r²SCAN + SOC run on Al2 Ir2 Mn1 Ni2 Ti1 in No. 115 finished: orbital moment of Mn for c-axis magnetisation = 0.037 μB, orbital moment of Ni for c-axis magnetisation = 0.022 μB, orbital moment of Ir for c-axis magnetisation = 0.015 μB, μ_orb of Mn (spins ∥ [110]) = 0.034 μB, μ_orb of Ni (spins ∥ [110]) = 0.014 μB